[PBEsol] Li2CaGeO4 (I-42m), +3% biaxial strain in the (001) plane: C33 = 111.1 GPa, C44 = 49.67 GPa, E_strained − E_unstrained = 9.782 meV/atom, average in-plane stress (tensile positive) = 4.790 GPa, Voigt-Reuss-Hill Poisson ratio ν_VRH = 0.249, isotropic aggregate VP = 6.391 km s⁻¹
[r²SCAN] HfWN2 (P-6m2, No. 187): C33 = 631.9 GPa, C44 = 194.2 GPa, Voigt-Reuss-Hill Poisson ratio ν_VRH = 0.228, isotropic aggregate VP = 6.333 km s⁻¹, transverse sound velocity vt of the polycrystalline aggregate = 3.759 km s⁻¹, θD from the mean sound velocity = 558.0 K
[PBEsol] B2AsSb (P-4m2, No. 115): C33 = 231.2 GPa, C44 = 120.5 GPa, Voigt-Reuss-Hill Poisson ratio ν_VRH = 0.168, HV (empirical estimate) = 15.49 GPa, isotropic aggregate VP = 6.668 km s⁻¹, transverse sound velocity vt of the polycrystalline aggregate = 4.214 km s⁻¹
[PBEsol] Sc2AlN3 (I4/mmm), +3% uniaxial strain along [001]: C33 = 294.2 GPa, C44 = 176.1 GPa, E_strained − E_unstrained = 8.653 meV/atom, applied uniaxial stress (σ > 0 for tension) = 8.688 GPa, Voigt-Reuss-Hill Poisson ratio ν_VRH = 0.185, isotropic aggregate VP = 9.939 km s⁻¹
[PBEsol] NaInO2 (sodium indate) (R-3m, No. 166): C33 = 146.8 GPa, C44 = 44.09 GPa, Voigt-Reuss-Hill Poisson ratio ν_VRH = 0.254, isotropic aggregate VP = 5.598 km s⁻¹, transverse sound velocity vt of the polycrystalline aggregate = 3.215 km s⁻¹, θD from the mean sound velocity = 459.2 K
[r²SCAN] Hf2TiC2N (P3m1, No. 156): C33 = 517.5 GPa, C44 = 194.5 GPa, Drude plasma energy ħω_p averaged over directions = 4.987 eV, ħω_p,ab = 5.388 eV, unscreened plasma frequency along c = 4.067 eV, direction-averaged resistivity scaling figure of merit (ρ0λ) = 14.88 10⁻¹⁶ Ω m²
[PBEsol] ScAlN2 (R-3m, No. 166), (0001) in-plane biaxial strain of -1.6%: C33 = 557.0 GPa, C44 = 156.6 GPa, E_strained − E_unstrained = 9.263 meV/atom, average in-plane stress (tensile positive) = -9.701 GPa, Voigt-Reuss-Hill Poisson ratio ν_VRH = 0.219, isotropic aggregate VP = 10.66 km s⁻¹
[PBEsol] HfTi2C3 (I4/mmm, No. 139): C33 = 547.4 GPa, C44 = 166.2 GPa, Drude plasma energy ħω_p averaged over directions = 2.905 eV, ħω_p,ab = 2.764 eV, unscreened plasma frequency along c = 3.169 eV, direction-averaged resistivity scaling figure of merit (ρ0λ) = 32.80 10⁻¹⁶ Ω m²
[r²SCAN] Hf2ZrCN2 (P3m1, No. 156): C33 = 460.3 GPa, C44 = 193.0 GPa, Drude plasma energy ħω_p averaged over directions = 6.598 eV, ħω_p,ab = 6.882 eV, unscreened plasma frequency along c = 5.992 eV, direction-averaged resistivity scaling figure of merit (ρ0λ) = 10.08 10⁻¹⁶ Ω m²
[PBEsol] Sc3AlN4 (I4/mmm, No. 139): C33 = 431.1 GPa, C44 = 179.8 GPa, Voigt-Reuss-Hill Poisson ratio ν_VRH = 0.199, isotropic aggregate VP = 10.13 km s⁻¹, transverse sound velocity vt of the polycrystalline aggregate = 6.215 km s⁻¹, θD from the mean sound velocity = 930.3 K
[PBEsol] HgAl2Se4 (I-4), on the lattice of HgAl2S4: C33 = 85.56 GPa, C44 = 33.20 GPa, Voigt-Reuss-Hill Poisson ratio ν_VRH = 0.361, isotropic aggregate VP = 4.055 km s⁻¹, transverse sound velocity vt of the polycrystalline aggregate = 1.893 km s⁻¹, θD from the mean sound velocity = 226.0 K
[PBEsol] beta-potassium bismuth sulfide: C33 = 65.07 GPa, C44 = 26.77 GPa, Voigt-Reuss-Hill Poisson ratio ν_VRH = 0.256, isotropic aggregate VP = 3.919 km s⁻¹, transverse sound velocity vt of the polycrystalline aggregate = 2.245 km s⁻¹, θD from the mean sound velocity = 248.8 K